DFT results

Q: What does r2SCAN+rVV10 give for C4H8ClCuOS (space group P21/c)?
A: The single-crystal elastic constant C44 is 13.9 GPa, the single-crystal elastic constant C55 is 9.5 GPa, the single-crystal elastic constant C66 is 13.8 GPa, the single-crystal elastic constant C15 is -3.9 GPa, the single-crystal elastic constant C25 is -4.9 GPa and the single-crystal elastic constant C35 is 5.1 GPa.

Q: What does r2SCAN give for Ta3Pt (space group Pm-3n)?
A: The single-crystal elastic constant C11 is 463 GPa, the single-crystal elastic constant C12 is 128 GPa and the single-crystal elastic constant C44 is 81.1 GPa.

Q: What does r2SCAN give for Na2GeO3 (space group Cmc21)?
A: The single-crystal elastic constant C44 is 46.8 GPa, the single-crystal elastic constant C55 is 35.6 GPa and the single-crystal elastic constant C66 is 17.7 GPa.

Q: What does r2SCAN give for CaAu2In2 (space group P21/m)?
A: The single-crystal elastic constant C11 is 145 GPa, the single-crystal elastic constant C12 is 51.0 GPa, the single-crystal elastic constant C13 is 48.4 GPa, the single-crystal elastic constant C22 is 112 GPa, the single-crystal elastic constant C23 is 45.7 GPa and the single-crystal elastic constant C33 is 62.9 GPa.